{"formula": "Mo2N", "sg": "R-3m, No. 166", "xc": "WC", "density of states within about 0.2 eV of the Fermi level [states/eV per atom]": 0.559, "mean Fermi velocity [10⁵ m/s]": 4.171}
{"formula": "MnCoNi2", "sg": "Pmmm, No. 47", "case": "-1.6% biaxial strain in the (001) plane", "xc": "PBE", "remark": "not the ground state", "density of states within about 0.2 eV of the Fermi level [states/eV per atom]": 1.005, "mean Fermi velocity [10⁵ m/s]": 2.488, "spin polarisation near the Fermi level [%]": -15.10, "largest spin moment on one atom [μB]": 3.035, "energy relative to the unstrained cell [meV/atom]": 6.506, "mean in-plane stress, positive in tension [GPa]": -5.269}